First-principles data

| compound | space group | method | result |
|---|---|---|---|
| MnRhO2(SeO3) | P21/c, monoclinic | r2SCAN+U+rVV10 | density 5.74 g/cm3; decomposition energy (negative if stable) 25 meV atom⁻¹; N(EF) 0.21 per eV per atom |
| Hg2CdF6 | Cmce, orthorhombic | r2SCAN | density 8.51 g/cm3; decomposition energy (negative if stable) 19 meV atom⁻¹; cohesive energy per atom 2.70 eV per atom |
| CaPtAl2 | Cmcm | r2SCAN | density 6.01 g/cm3; decomposition energy (negative if stable) -24 meV atom⁻¹; cohesive energy per atom 4.67 eV per atom; N(EF) 0.38 per eV per atom |
| TeSeO | P-1, triclinic | r2SCAN+rVV10 | density 5.44 g/cm3; cohesive energy per atom 3.23 eV per atom |